DFT results

1. Mo₃Se₄Te₂ (P3̄m1): HSE06 hybrid DFT density of states N(E) averaged over approximately EF ± 0.2 eV 0.229 states/eV per atom
2. CuIrZr (Cmcm), at 5 GPa: DFT (PBEsol) softest optical mode frequency at q = 0 (negative if unstable) 94.27 1/cm
3. As₄Se₃SCl₄ (Cm): rVV10 harmonic mean of the directional hole effective masses 1.669 mₑ, Voigt–Reuss–Hill shear modulus 13.42 GPa, isotropic Young's modulus in the Voigt–Reuss–Hill (VRH) scheme 34.54 GPa, ω_max(Γ) of the simulation cell 288.1 1/cm, energy of mixing ΔE_mix (reference states: AsSCl and AsSeCl, both in space group P21/m) 1.203 meV/atom, ν_VRH 0.287
4. TlInBi2O8 (C2/m): SevenNet-0 (machine-learned potential) Debye temperature ΘD from the average sound velocity 158.6 K
5. MnTe₂ (P3̄m1): rVV10 total magnetic moment per atom 1.03 μB/atom
6. CrKO₂ (Cmcm): DFT (PBEsol) total magnetic moment per atom 0.00 μB/atom
7. HfScYMgO₆ (R3): r2SCAN meta-GGA unit-cell parameter a 5.439 Å, c-axis lattice parameter 14.22 Å, crystallographic density Dx 5.917 g/cc, average distance from each atom to its closest neighbor 2.070 Å, shortest center-to-vertex distance in the Hf coordination polyhedron 2.038 Å, longest Hf–neighbour distance in the first coordination sphere 2.153 Å
8. CuPt-ordered Ga₀.₅Al₀.₅As: mTASK theoretical direct gap Eg,dir 1.952 eV